Computed values

We ran rev-vdW-DF2 on the band of the scissor of NH2 bonded to two Hf (4 modes per cell) on aminated monoclinic HfO2(001), with 3.8 bridging NH2 and 3.8 bridging OH per nm² (1.1 nm² cell) (remark: such values missed their lab check in r2SCAN+rVV10) and found that its harmonic wavenumber (intensity-weighted mean) is 1520 cm-1.
We ran r2SCAN on an O vacancy near the HfO2/SiO2/Si0.75Ge0.25(001) interface (Si0.75Ge0.25 strained to Si) (2.6 Å into the amorphous SiO2 from interface 1, the upper (001) face of Si0.75Ge0.25 against SiO2, total charge 0, reaction: among the atoms of Si-Si + H2, a step that breaks H-H and forms Hf-O, Si-H and Si-H) (remark: one path at one site in one model; a more direct path may be much lower; the reactants have a lower arrangement; not checked against measurements) and found that its forward barrier is 1.48 eV.
When a P dopant on a N site complexed with an interstitial F atom in hexagonal gallium nitride (charge 0, spin 1/2, about Cs symmetry, nucleus: N with 4 Ga at 1.93 to 1.98 Å, 3.19 Å from the atom with the most spin) is calculated with HSE06 (remark: this charge is never the stable one; the sign means little, as η is near 1), the quadrupole coupling eQVzz/h of ¹⁴N is -0.38 MHz and the field-gradient asymmetry η is 0.98.
When the reaction Ti* + NbCl5(g) → [1 Nb in Ti's place, with 1 Cl adsorbed]* + TiCl4(g) at a top Ti atom (originally bonded to 5 O) on bare rutile TiO2(110) (1.15 nm² cell) is calculated with ωB97M-V//r²SCAN+rVV10 (remark: not checked against measurements; sensitive to the slab's thickness), the reaction energy of the conversion is -0.93 eV.
When the aqueous cleavage of the Ge-Si bond of Ge(SiH3)(OH)2-SiH3 (a cluster model of SiGe) by HF with acetic acid (3 further explicit waters, etchant at 1 mol/L, its parts already together, associative path) is calculated with ωB97M-V/SMD//B3LYP-D4 (remark: this method missed its lab check; ωB97M-V's barriers for Ge and SiGe are far above those from measured etch rates), the gas-phase electronic part of the Gibbs energy barrier at 25 °C is 106.5 kJ/mol, the continuum solvation part of the Gibbs energy barrier at 25 °C is -21.4 kJ/mol, the zero-point part of the Gibbs energy barrier at 25 °C is 1.0 kJ/mol, the thermal enthalpy part of the Gibbs energy barrier at 25 °C is 0.2 kJ/mol and the entropic (-TΔS) part of the Gibbs energy barrier at 25 °C is 53.8 kJ/mol.
We ran ωB97M-V//ωB97X-D3(BJ) on gaseous Y(OEt)2 (name: diethoxoyttrium) (remark: not checked against measurements) and found that its adiabatic ionization energy is 5.34 eV.
When a F dopant on a C site complexed with an interstitial F atom in 4H-silicon carbide (4H polytype, charge 0, on the C site with 4 Si at 1.89 Å, atom: Si with 1 F at 1.74 Å and 3 C at 1.83 to 1.85 Å, 1.7 Å from the defect) is calculated with r²SCAN ΔSCF (remark: such values missed their lab check; the frozen core may make Si's shifts 10 to 20% too large), the initial-state part of the Si 2p shift (relative to the same site in the perfect crystal) is 0.81 eV.
When an interstitial H atom complexed with an interstitial O atom in β-silicon nitride (space group P6_3/m) (net spin 1 μB at charge -2 and 0 μB at charge -3, in a metastable form at charge -3) is calculated with HSE06 (remark: one charge is never the lowest (negative U); the pair isn't bound at some charges; such barriers missed their lab check, and real ones can be far lower), the classical capture barrier from the configuration-coordinate curves (electron capture at charge -2) is 0.41 eV.
We ran HSE06 on F on O's site next to a vacancy of Ge in alpha-quartz GeO2 (space group P3121) (in its lowest form at each charge) (remark: the supercell may bias an open shell's anisotropy; its two charges lie on unlike sites or axes; it may have changed its form; not checked against measurements) and found that its transition level above the valence band top at -2% biaxial strain in the (001) plane (0/-1) is 2.961 eV.
We ran transition-state theory on HSE06-D3(BJ)//r²SCAN+rVV10 with a ωB97M-V cluster correction on the reaction O-MoCl3(OH)* + H2O → O-MoCl2(OH)2* + HCl (co-reactant's ligand exchange; following O-H* + MoCl5 → O-MoCl4* + HCl and then O-MoCl4* + H2O → O-MoCl3(OH)* + HCl; the grafted Mo is bonded to one O of the surface) on α-cristobalite SiO2(101) with 4.9 single silanols per nm² (1.63 nm² cell) (remark: r2SCAN+rVV10 missed its lab check on barriers; the products lie above the transition state) and found that its log10 of the rate constant of crossing the barrier in s⁻¹ (from the adsorbed state, 400 °C) is 5.1.
We ran HSE06 on Si on O's site in Dy2O3 (space group Ia-3) (remark: a charge may not be stable; the host's gap may be too narrow; 4f levels left out) and found that its transition level above valence band (+5/+4) is 2.15 eV and its transition level below conduction band (+5/+4) is 3.33 eV.
When an In atom (bonded to 6 O; 3.13 Å from the defect) at interstitial H (charge -1; as H on metal; nearest metals Zn at 1.6 Å, In at 2.1 Å, In at 2.9 Å, In at 3.0 Å and In at 3.1 Å) in In-Ga-Zn oxide (amorphous, 4:2:3 metal atomic ratio) is calculated with r2SCAN (remark: such values missed their lab check, which had only other elements; a learned potential made the glass; usually not the lowest form at this charge), the quadrupole coupling C_Q of ¹¹⁵In is 142 MHz and the field-gradient asymmetry η is 0.64.